DFT results

Formula; Space group; System; Method; Remark; Specific surface energy [J/m2]
monoclinic TlInF3; C2/m; (110) surface, 8.4 Å slab; r2SCAN+SOC; doubtful: it includes the strain energy of another functional's geometry; 0.2
orthorhombic V3Mo; Cmcm; (010) surface, 8.4 Å slab; DFT (r2SCAN); -; 2.7
orthorhombic YGeBi; Cmcm; (001) surface, 10.4 Å slab; DFT (r2SCAN); -; 0.7
TlCdCrCl6; P312; (11-20) surface, 6.5 Å film; hybrid DFT (HSE06); -; 0.2
tetragonal Pt3AuZn4; P4/mmm; (110) surface, 6.0 Å slab; DFT (r2SCAN); -; 1.5
tetragonal Fe3Co3Pt2Ni2; P4mm; (110) surface, 7.9 Å slab; SevenNet-l3i5 (machine-learned potential); -; 2.4
tetragonal RuRh4; I4/m; (001) surface, 5.7 Å slab; DFT-PBEsol; -; 3.0
triclinic VRuO3; P-1; (010) surface, 12.7 Å slab; DFT (r2SCAN); doubtful; 1.7
orthorhombic Mo2RhNi; Pmmm; (110) surface, 8.8 Å slab; DFT (LDA); doubtful: it includes the strain energy of another functional's geometry; 2.8
orthorhombic TaPt2Ni; Pmmn; (100) surface, 11.0 Å slab; r2SCAN+rVV10; -; 2.6
orthorhombic magnesium cyanamide (MgCN2); Pnma; (010) surface, 8.1 Å slab; DFT (r2SCAN); -; 0.8
tetragonal HfZr2NbN4; P4/mmm; (110) surface, 4.5 Å slab; r2SCAN+D3(BJ)-ATM; -; 1.7